| compound | symmetry | case | functional | remark | result |
|---|---|---|---|---|---|
| Nb3Co3Ge2Si | P-62m | - | GGA-PBEsol | - | volume per atom 14 Å^3/atom |
| Sn3ZnO4 | - | sheet | GGA-PBEsol | doubtful | electron affinity 2.8 eV |
| delafossite-type CuTaN2 | - | -0.8% biaxial strain parallel to (10-10) | PET-OMAD-S (machine-learned potential) | - | strain energy 1.522 meV atom⁻¹; mean biaxial stress (tension positive) -2.322 GPa |
| fluorite-type LuH2 | Fm-3m | -3% biaxial strain in (001), no Poisson relaxation | r2SCAN meta-GGA | doubtful | lowest optical-branch frequency at the BZ center (negative for an imaginary mode) 1064 cm⁻¹ |